DFT (r2SCAN) gives an atomically thin sheet of ordered In₀.₇₅Ga₀.₂₅Te (uniaxial Δa/a0 = +0.75%, with a the shortest lattice vector) a computed smallest direct gap of 1.638 eV.

DFT (PBEsol) predicts that Zn₂HgCdS₄ (space group I4̄2m) has a mean electron mass of 0.11 electron masses.

DFT (r2SCAN) gives Co₄Fe₃Si (space group I4/mmm) an energy of formation of -0.3 eV per atom.

r2SCAN+rVV10 predicts that GaIn₂La₃ (space group P3̄m1) has a volume of 29 Å³ per atom.

DFT (r2SCAN) predicts that SnInNiPd (space group P4mm) (using the PdNiInBi cell parameters) has a density of states within about 0.2 eV of the Fermi level of 0.400 states/eV per atom and a mean Fermi velocity of 6.632 10⁵ m/s.

DFT (r2SCAN) gives In₂Au (space group Pnma) a longest distance from In to its first shell of neighbours of 3.612 Å.

hybrid DFT (HSE06) predicts that TiCoCl₆ (space group R3̄) (using the MnTiCl₆ cell parameters) has a computed band gap of 3.0 eV.

DFT (PBEsol) gives Tl3AlSn4 (space group Cmmm) an energy of formation of 0.0 eV per atom.

DFT (r2SCAN) gives Hf3Mo2C2N3 (space group R3m) (at 5 GPa) a lattice constant a of 3.212 Å, a lattice constant c of 37.77 Å, a density of 11.71 g/cm³ and a mean distance to the nearest neighbour of 2.186 Å.

DFT (r2SCAN) predicts that Ag₃Hf₅ (space group P4/mmm) (using the Hf₅Zn₃ cell parameters) has a density of states within about 0.2 eV of the Fermi level of 0.691 states/eV per atom.

DFT (PBEsol) gives TaHf₄N₄ (space group I4/m) an elastic constant C33 of 525.5 GPa, an elastic constant C44 of 125.3 GPa, a Poisson's ratio (Hill average) of 0.253, a longitudinal speed of sound in a polycrystal of 5.746 km/s, a transverse speed of sound in a polycrystal of 3.303 km/s and an elastic Debye temperature of 473.1 K.

DFT (PBEsol) gives AlCoMn₂ (space group F4̄3m) (+0.75% (110) biaxial strain) (remark: doubtful) a largest spin moment on one atom of 2.459 μB, an energy relative to the unstrained cell of 1.516 meV/atom and a mean in-plane stress, positive in tension of 2.952 GPa.